Calculated properties

r²SCAN shifted to the HSE06 gap run on RbHSeO4 (No. 1) finished: real part of the refractive index at 589 nm with the electric field 23° off the b axis = 1.59, principal refractive index at 589 nm (axis inclined 35° to c) = 1.60, n (λ = 589 nm, E at 53° to a) = 1.62
r²SCAN shifted to the HSE06 gap run on AuCr2HS4 (No. 187) finished: real part of the refractive index at 589 nm with the electric field perpendicular to c = 2.96, index of refraction along c at a wavelength of 589 nm = 3.27
r²SCAN+U shifted to the HSE06 gap run on MnTiO3 (manganese titanium oxide) (No. 167) finished: real part of the refractive index at 589 nm with the electric field perpendicular to c = 2.47, index of refraction along c at a wavelength of 589 nm = 2.44; vs experiment: MnTiO3 (pyrophanite, R-3): refractive index 2.441 (at 671 nm, in the basal plane), refractive index 2.21 (single crystal, at 589 nm, along c, relative to air)
r²SCAN shifted to the HSE06 gap run on KCuF5 (potassium copper fluoride) (No. 71) finished: n (E ∥ a, λ = 589 nm) = 3.90, refractive index at 589 nm for light polarized along b = 1.95, index of refraction along c at a wavelength of 589 nm = 1.95
r²SCAN shifted to the HSE06 gap run on Eu2H3I (No. 164) finished: real part of the refractive index at 589 nm with the electric field perpendicular to c = 2.83, index of refraction along c at a wavelength of 589 nm = 2.72
r²SCAN+U shifted to the HSE06 gap run on K2NaMnO4 (potassium sodium manganese oxide) (No. 70) finished: n (E ∥ a, λ = 589 nm) = 1.81, refractive index at 589 nm for light polarized along b = 1.83, index of refraction along c at a wavelength of 589 nm = 1.81
r²SCAN+rVV10 shifted to the HSE06 gap run on RaRe2O8 (radium rhenium oxide) (No. 164) finished: real part of the refractive index at 589 nm with the electric field perpendicular to c = 1.92, index of refraction along c at a wavelength of 589 nm = 1.91
r²SCAN+rVV10 shifted to the HSE06 gap run on C25H32F6NO2PRu (P1) finished: principal refractive index at 589 nm (axis inclined 54° to c) = 1.72, principal refractive index at 589 nm (axis inclined 37° to c) = 1.76, n (λ = 589 nm, E at 31° to a) = 1.81
r²SCAN shifted to the HSE06 gap run on Cs4MgCdPb2 intermetallic (No. 12) finished: n (λ = 589 nm, E at 41° to a) = 3.15, principal refractive index at 589 nm (axis inclined 41° to c) = 3.58, refractive index at 589 nm for light polarized along b = 2.24
r²SCAN shifted to the HSE06 gap run on Rb2VOF5 (No. 107) finished: real part of the refractive index at 589 nm with the electric field perpendicular to c = 1.55, index of refraction along c at a wavelength of 589 nm = 1.70
r²SCAN shifted to the HSE06 gap run on Na2UO3(TeO3) (R3) finished: real part of the refractive index at 589 nm with the electric field perpendicular to c = 2.41, index of refraction along c at a wavelength of 589 nm = 2.36
r²SCAN+rVV10 shifted to the HSE06 gap run on TaSe2 (Pm) finished: refractive index at 589 nm nearly parallel to a* = 2.77, principal refractive index at 589 nm (axis inclined 5° to c) = 2.81, refractive index at 589 nm for light polarized along b = 3.17
r²SCAN+rVV10 shifted to the HSE06 gap run on Sn2As2Te5 (No. 164) finished: real part of the refractive index at 589 nm with the electric field perpendicular to c = 4.22, index of refraction along c at a wavelength of 589 nm = 4.51
r²SCAN shifted to the HSE06 gap run on Li3CeBi2Se6 (lithium cerium bismuth selenide) (No. 12) finished: RI (λ = 589 nm, ⊥ ab plane) = 2.82, n (E ∥ a, λ = 589 nm) = 2.92, refractive index at 589 nm for light polarized along b = 2.93
r²SCAN+U shifted to the HSE06 gap run on La2MgCrO6 (lanthanum magnesium chromium oxide) (No. 12) finished: refractive index at 589 nm nearly parallel to a* = 2.10, refractive index at 589 nm for light polarized along b = 2.29, principal refractive index at 589 nm (axis inclined 10° to c) = 2.32
r²SCAN shifted to the HSE06 gap run on YScSe3 (yttrium scandium selenide) (No. 63) finished: n (E ∥ a, λ = 589 nm) = 3.43, refractive index at 589 nm for light polarized along b = 3.35, index of refraction along c at a wavelength of 589 nm = 3.26